DFT results

At the r2SCAN+rVV10 level, the reaction O-Al(iBu)2* + NH3 → O-Al(iBu)(NH2)* + isobutane (co-reactant's ligand exchange; following O-H* + Al(iBu)3 → O-Al(iBu)2* + isobutane; the grafted Al is bonded to one O and one OH of the surface) on α-cristobalite SiO2(101) at a hydroxyl coverage of 4.9 nm⁻² (one OH per silanol Si) (A_cell = 1.63 nm²) (remark: this method missed its lab check on barriers; a barrierless path may exist) shows an activation energy from the adsorbed state of 0.88 eV, an energy of the transition state with respect to the infinitely separated reactants of -0.29 eV and a ΔE‡_rev (adsorbed products → TS) of 0.49 eV.
At the r2SCAN ΔSCF on r2SCAN+rVV10 geometries level, an O atom (bonded to O, and to Ta of the surface; one of 2 alike) of intact adsorbed O3 on bare cubic TaN(100), distorted (coverage 0.65 per nm²) (remark: not checked against measurements; the thin slab distorts; the surface is metastable, as it has a lower form; the slab is probably too thin, so it may be 0.4 eV off; at best metastable, as a reacted form is lower) shows an O 1s XPS BE shift (ref. O bonded to O in O3 gas, adsorbate-free surface WF added) of -7.19 eV, an O 1s XPS shift, initial-state part (ref. O bonded to O in O3 gas, Φ of adsorbate-free surface added) of -2.80 eV and a final-state part of ΔBE(O 1s) vs. O bonded to O in O3(g) (work function Φ of the adsorbate-free surface added) of -4.39 eV.